crystal  symmetry  case  theory  remark  result
GeO₂ glass  -  reaction Ge-O + HBr → Ge-Br + H-O of one molecule with one Ge-O bond, single typical site: bond length 1.74 Å, Ge under attack with 4 O neighbors, departing O with 2 Ge neighbors and a bond angle of 127°  rev-vdW-DF2 on r²SCAN+rVV10 geometries  barely checked against measurements; a learned potential made the glass; probably about 0.2 eV too low, to judge by coupled cluster on molecules; the attacked bond doesn't fully break; a higher saddle may lie on the way  reaction barrier measured from the free molecule and the empty glass 0.70 eV; Ea (from the molecule's lowest state next to the bond) 1.16 eV
BP  F-43m  in tension along [100], other stresses relaxed  DFT (r2SCAN)  -  separation of the boron–phosphorus neighbours most extended by the load at 27.5% applied tensile strain 2.152 angstrom